r2SCAN+rVV10 predicts that GeSnSSe (#25) has a calculated E_g^dir of 0.811 eV. HSE06 gives InAl7As7P (#8) (+3% biaxial strain in the (100) plane) a calculated E_g^dir of 2.034 eV. HSE06 predicts that calcium pyroniobate (#12) (-2% biaxial strain in the (001) plane) has a calculated E_g^dir of 5.777 eV. Hartree-Fock gives K4Li2AlGaP4 (#23) (+0.75% biaxial strain in the (001) plane) a calculated E_g^dir of 8.116 eV. SCAN gives Mg2HgCdTe4 (P3m1) a calculated E_g^dir of 0.726 eV. HSE06 gives BeMg2SeTe2 (#44) (+1.2% biaxial strain in the (010) plane) a calculated E_g^dir of 2.633 eV, an optical transition energy (median) of 6.227 eV, an E(ε) − E(0) of 1.919 meV/atom and a mean in-plane normal stress in the tension-positive convention of 0.975 GPa. optB88-vdW predicts that C4H12F4O2Te2Pb2 (P-1) (at 4.5 GPa) has a calculated E_g^dir of 3.035 eV. HSE06 predicts that Be2Cd3SSe4 (I-4m2) has a calculated E_g^dir of 2.044 eV. PBE0 predicts that AgAuSnO2 (#15) (on the lattice of AgAuPbO2) has a calculated E_g^dir of 2.885 eV. rev-vdW-DF2 predicts that C6H4N2Se (#14) (at 3 GPa) has a calculated E_g^dir of 2.962 eV. TM gives orthorhombic calcium zirconate a calculated E_g^dir of 4.128 eV. HSE06 gives Ge2H12B2N2 (P21/c) (at 1 GPa) a calculated E_g^dir of 4.803 eV. PBEsol gives ZnCd3SeTe3 (Amm2) a calculated E_g^dir of 0.568 eV. HSE06 predicts that HZnOF (Pmn21) has a calculated E_g^dir of 4.831 eV. HSE06+D3 gives C6H16O14 (#2) (at 8 GPa) a calculated E_g^dir of 7.764 eV. HSE06 predicts that MgLi2SiTe4 (#121) has a calculated E_g^dir of 2.285 eV and an optical transition energy (median) of 5.993 eV.